Crystal  Space group  System  Theory  Remark  Result
orthorhombic Bi2Sb2SeTe5  Imm2  -  HSE06 hybrid DFT  doubtful: it includes the strain energy of another functional's geometry  formation energy from the elements 0.01 eV per atom
orthorhombic Zn3Cs2S4  Ibam  -  r2SCAN+rVV10  -  calculated widest band gap in the vicinity of the Fermi level 3.493 eV; calculated HOMO-LUMO energy gap ΔEHL 3.493 eV
Sc4SbTe3  I4/mmm  (100) surface, 14.5 Å film  DFT (PBEsol)  -  vacuum work function 3.50 eV
cubic ZnNi2Mn  Fm-3m  neutral Ni-on-Mn antisite defect, relative to the pure elements, supercell of 32 atoms  r2SCAN+rVV10  -  defect formation enthalpy ΔHf 1.03 eV